Within DFT (r2SCAN), the neutral Va_Ga defect (10-fold site) in Mg3Ag2Ga4Al2 (#164) (cell size N_atoms = 44) is found to have an average outward displacement of the defect's nearest neighbors of -0.099 Å and a maximum host-atom displacement of 0.516 Å. Pb2HgS2I2 (#12) was studied in hybrid DFT (HSE06), where its theoretical bandgap equals 2.94 eV. Within DFT (r2SCAN), the Sn_As defect (8-fold site) in YbCuAs2 (#129) (1-in-16 replacement) is found to have a unit cell dimension c of 9.751 Å and a relative change in volume per atom of 1.413 %. AgSn5 (Cmmm) was studied in DFT (r2SCAN), where its atomic volume equals 25.6 Å^3/atom. Within DFT (PBEsol), Ca8PtIn2 (P-1) is found to have an electronic density of states near the Fermi level (within about 0.4 eV) of 0.752 states/eV per atom. Within HISS, the (111) surface of Mg3Ga (Pm-3m) (12.4 Å film) (remark: doubtful: it includes the strain energy of another functional's geometry) is found to have a surface energy per unit area of 0.57 J m⁻². Hf3CoGe2 (#62) was studied in DFT (PBEsol), where its atomic volume equals 17.3 Å^3/atom. Within DFT (PBEsol), a (100)-oriented surface of CoNi4 (#87) (8.2 Å thin film) is found to have a surface energy per unit area of 2.98 J m⁻². The Zr_Ti defect in TiV2N (#129) (1-in-8 replacement) was studied in DFT (r2SCAN), where its electronic density of states near the Fermi level (within about 0.4 eV) equals 0.768 states/eV per atom. Within MACE-MPA-0 (machine-learned potential), the neutral Cu_Zn defect in Cu2ZnGaTe4 (#121) (relative to the pure elements, supercell of 32 atoms) is found to have a formation energy of 0.87 eV. Within r²SCAN-L, Y4HfZr2O12 (#2) (remark: doubtful) is found to have an electron effective mass of 2.05 m0. Within DFT (LDA), vanadium substituting for Mo in 2H-molybdenum(IV) telluride (1-in-8 replacement) (remark: doubtful: the moment doesn't fit the electron count, so bands are partly filled on this k-mesh) is found to have a net spin magnetisation per cell of 0.653 μ_B and a largest single-site spin moment (m_max) of 0.395 μ_B. Within DFT (PBEsol), a film, in (110) orientation, of TiCoNiCu (about 8 Å thick, with molybdenum in place of the outermost copper) is found to have a theoretical bandgap of 0.00 eV. Within hybrid DFT (HSE06), InAlGa3P3As2 (#8) is found to have an atomic volume of 22.4 Å^3/atom. The neutral Sb_i defect in Ga6PSb5 (#25) (relative to the pure elements, supercell of 24 atoms) was studied in r²SCAN+D4 (remark: doubtful), where its formation energy equals 3.55 eV. The (110) surface of MoIr2Al (P4/mmm) (4.0 Å film) was studied in rev-vdW-DF2, where its electronic density of states near the Fermi level (within about 0.2 eV) equals 0.974 states/eV per atom. Within MACE-MPA-0+D3(BJ) (machine-learned potential), InSe (Cm) is found to have a modulus of rigidity (Hill average) of 14.41 GPa, a modulus of elasticity (Hill average) of 36.63 GPa, a stiffness matrix element C11 of 66.15 GPa, a stiffness matrix element C12 of 25.35 GPa, a stiffness matrix element C13 of 9.43 GPa and a stiffness matrix element C33 of 35.92 GPa. A (11-20)-oriented surface of NaTbS2 (#166) (4.0 Å thin film) was studied in HISS, where its theoretical bandgap equals 4.29 eV. MnSnSb2O8 (#65) was studied in DFT (PBEsol) (remark: not the ground state), where its theoretical bandgap equals 0.00 eV. Within rev-vdW-DF2, Hf2ZrSnSe7S (Cm) is found to have an electronic density of states near the Fermi level (within about 0.4 eV) of 0.222 states/eV per atom and an E_mix (ref. Hf2ZrSnSe8 and Hf2ZrSnS8, both C2/m) of -3.480 meV atom⁻¹. Within DFT (r2SCAN), Cr substituting for Al in Fe3Al (Fm-3m) (1 in 8) (remark: doubtful) is found to have an electronic density of states near the Fermi level (within about 0.4 eV) of 0.744 states/eV per atom, a spin polarisation of the electronic states near the Fermi level of -49.27 %, a net spin magnetisation per cell of 57.21 μ_B and a largest single-site spin moment (m_max) of 2.685 μ_B. The Bi_S defect in Sr2Fe3O3S2 (#55) (1-in-8 replacement) was studied in DFT (PBEsol), where its energy of substitution equals 3.02 eV. Within optB86b-vdW, a film, in (100) orientation, of Pt4In (t_film ≈ 9 Å, surface ∥ parent {310}_cubic) is found to have an electronic density of states near the Fermi level (within about 0.2 eV) of 0.912 states/eV per atom. Pd substituting for Si in C54 TiSi2 (Fddd) (1 in 24) was studied in DFT (PBEsol), where its energy of substitution equals 1.25 eV. The Bi_Se defect (site 1 of 2) in a sheet of Zr3S2Se4 (1-in-12 replacement) was studied in r²SCAN+D3(BJ)-ATM, where its energy of substitution equals 2.99 eV. A (110)-oriented surface of CsSnS3 (#2) (10.8 Å thin film) was studied in DFT (PBEsol), where its CBM depth below vacuum equals 3.42 eV. A (110)-oriented surface of Sc3Ir2Ga4 (#12) (7.8 Å thin film) was studied in DFT (PBEsol), where its surface energy per unit area equals 1.73 J m⁻². Within hybrid DFT (HSE06), In2GaAl2As5 (#44) is found to have a formation energy per atom of -0.47 eV/atom. Within DFT (r2SCAN), a (001)-oriented surface of Co2Ni (#141) (10.3 Å thin film) is found to have an electronic density of states near the Fermi level (within about 0.2 eV) of 0.870 states/eV per atom and a largest single-site spin moment (m_max) of 2.072 μ_B. Within vdW-DF-C09, a (001)-oriented surface of SrMg2Pt (#63) (8.1 Å thin film) is found to have a work function φ of 2.56 eV. The Sb_B defect in Mg3BN3 (magnesium boronitride) (#123) (1-in-8 replacement) was studied in DFT (r2SCAN), where its lattice parameter a equals 3.109 Å, its unit cell dimension c equals 7.950 Å, its ⟨d⟩ from the doped site to its 2 NNs equals 1.968 Å and its relative change in volume per atom equals 2.947 %. Cd6Se4TeS (#21) was studied in DFT (r2SCAN), where its formation energy per atom equals -0.72 eV/atom.